[r²SCAN] Σ3 (112)[1-10] symmetric tilt grain boundary in fluorite NiSi2 (remark: not checked against measurements): work of separation of the interface = 2.19 J m⁻²
[RPBE] the Σ9 (5 5 11)/(1 1 13)[1-10] asymmetric tilt grain boundary in fcc Al (remark: not checked against measurements; may depend on the cell's size): work of separation of the interface = 1.42 J m⁻²
[PBEsol] hcp Ru(0001) on both sides of 12.3 H atoms per nm², bottom-to-top order, close-packed directions parallel (remark: the same calculation in r2SCAN missed its lab check; an idealized interface): work of separation W_sep at the weakest plane = 4.24 J m⁻²
[RPBE] the Σ9 (771)/(-5-57)[1-10] asymmetric tilt grain boundary in fcc Au (remark: not checked against measurements; a lower structure may exist; may depend on the cell's size): work of separation of the interface = 0.90 J m⁻²
[PBEsol] the Σ89 (994)[1-10] symmetric tilt grain boundary in bcc Ta (remark: not checked against measurements; may depend on the cell's size): work of separation of the interface = 4.38 J m⁻²
[PBEsol] Σ51 (551)[1-10] symmetric tilt grain boundary in CsCl-type NiAl (remark: not checked against measurements; the cut leaves faces that lie above the crystal's plain ones; may depend on the cell's size): work of separation of the interface = 2.92 J m⁻²
[RPBE] (213) twin boundary in θ-CuAl2 (remark: not checked against measurements; may depend on the cell's size): work of separation of the interface = 1.79 J m⁻²
[RPBE] Σ43 (761)[-111] symmetric tilt grain boundary in bcc Nb (remark: not checked against measurements): work of separation of the interface = 3.36 J m⁻²
[RPBE] Σ27 (552)[1-10] symmetric tilt grain boundary in fcc Rh (remark: not checked against measurements): work of separation of the interface = 2.98 J m⁻²
[PBEsol] the Σ87 (11 -7 2)[11-2] symmetric tilt grain boundary in bcc Mo (remark: not checked against measurements): work of separation of the interface = 4.69 J m⁻²
[RPBE] (33-61) TB in WC-type MoP (remark: not checked against measurements): work of separation of the interface = 2.60 J m⁻²
[HSE06] Σ65 (810)[001] symmetric tilt grain boundary in diamond-cubic Si (remark: not checked against measurements): work of separation of the interface = 2.56 J m⁻²
[r²SCAN] Σ5 [001] (430)/(100) asymmetrical tilt grain boundary in face-centered cubic copper (remark: not checked against measurements): work of separation of the interface = 2.79 J m⁻²
[PBEsol] the Σ81 (778)[1-10] symmetric tilt grain boundary in bcc W (remark: not checked against measurements): work of separation of the interface = 5.42 J m⁻²
[PBEsol] Σ7 (21-30)[0001] symmetric tilt grain boundary in AlB2-type TiB2 (remark: not checked against measurements): work of separation of the interface = 6.31 J m⁻²
[PBEsol] Σ59 (553)[1-10] symmetric tilt grain boundary in rock-salt ZrN (remark: not checked against measurements; the cut leaves faces that lie above the crystal's plain ones): work of separation of the interface = 3.78 J m⁻²
[r²SCAN] Os2Al3-type Ru2Al3(110) / 3.2 O atoms nm⁻² / Os2Al3-type Ru2Al3(110), bottom-to-top order, close-packed directions parallel (remark: this method missed its lab check; an idealized interface): work of separation W_sep at the weakest plane = 3.35 J m⁻²
[r²SCAN] (10-13) symmetric tilt boundary about the [1-210] axis in hexagonal close-packed Hf (remark: not checked against measurements): work of separation of the interface = 3.75 J m⁻²
[RPBE] the Σ59 (553)[1-10] symmetric tilt grain boundary in fcc Ag (remark: not checked against measurements): work of separation of the interface = 0.86 J m⁻²
[RPBE] bcc Mo(110) / 29 O atoms per nm² / hcp Ru(0001) junction, sequence from the lowest layer up, 14:15 near-coincidence of surface cells, strains within 1.4%, 11° rotation between one crystal's close-packed rows and the next's (remark: the same calculation in r2SCAN missed its lab check; an idealized interface; the parted faces rebuild; a small or negative work is unsure; a lower structure may exist): work of separation W_sep at the weakest plane = -0.06 J m⁻²
[PBEsol] Σ7 (321)[-111] symmetric tilt grain boundary in rock-salt TaC (remark: not checked against measurements): work of separation of the interface = 4.18 J m⁻²
[PBEsol] the coincidence interface of Al3Sc(111) with N-terminated wurtzite AlN(000-1), matched at 4:13 surface cells, rotated by 13.9°, AlN strained by 3.2% and 3.2% (remark: the same calculation in r2SCAN missed its lab check; an idealized interface; a lower structure may exist): work of separation with each face keeping its interfacial atoms = 3.73 J m⁻²
[r²SCAN] the Σ9 (111)/(-1-15)[1-10] asymmetric tilt grain boundary in rock-salt MgO (remark: not checked against measurements): work of separation of the interface = 1.77 J m⁻²
[RPBE] Σ27 (552)[1-10] symmetric tilt grain boundary in bcc Fe (remark: not checked against measurements): work of separation of the interface = 3.14 J m⁻²
[PBEsol] the C11b MoSi2(110) / 7.1 O atoms per nm² / C11b MoSi2(110) junction, listed from the bottom up, close-packed rows parallel (remark: the same calculation in r2SCAN missed its lab check; an idealized interface; a lower structure may exist): work of separation W_sep at the weakest plane = 2.54 J m⁻²
[PBEsol] the Si-terminated fluorite CoSi2(111) / 11.4 F atoms per nm² / Si-terminated fluorite CoSi2(111) junction, listed from the bottom up, close-packed rows parallel, the two leads aligned (remark: the same calculation in r2SCAN missed its lab check; an idealized interface; a small or negative work is unsure; a lower structure may exist): work of separation W_sep at the weakest plane = 0.04 J m⁻²
[r²SCAN] (314) twin interface in beta-tin (remark: not checked against measurements; r2SCAN puts another bulk phase lower; a lower structure may exist; may depend on the cell's size): work of separation of the interface = 0.70 J m⁻²
[RPBE] Σ7 (321) twin boundary in B20 CoSi (remark: not checked against measurements): work of separation of the interface = 2.81 J m⁻²
[PBEsol] Ir/Ir via interface, fcc (111) on both sides, with 12.1 F atoms/nm² at the interface, from the lower lead upward, close-packed rows aligned, the leads mutually twinned (remark: the same calculation in r2SCAN missed its lab check; an idealized interface): work of separation W_sep at the weakest plane = 1.34 J m⁻²
[r²SCAN] Σ5 (210)[001] symmetric tilt grain boundary in CsCl-type IrAl (remark: not checked against measurements): work of separation of the interface = 3.51 J m⁻²
[RPBE] the bcc Mo(110) / 28.4 O atoms per nm² / fcc Cu(111) junction, listed from the bottom up, matched at 11:14 surface cells, strained by up to 1.7%, each crystal's close-packed rows turned from the last one's by 4° (remark: the same calculation in r2SCAN missed its lab check; an idealized interface; the parted faces rebuild; a small or negative work is unsure): work of separation W_sep at the weakest plane = -0.15 J m⁻²
[r²SCAN] (30-32) symmetric tilt boundary about the [1-210] axis in hexagonal close-packed Zr (remark: not checked against measurements; r2SCAN puts another bulk phase lower; a lower structure may exist; may depend on the cell's size): work of separation of the interface = 2.94 J m⁻²